DFT (r2SCAN) gives TlBiCl6 [C2/m] a high-frequency dielectric constant ε∞ (r2SCAN) of 4.14.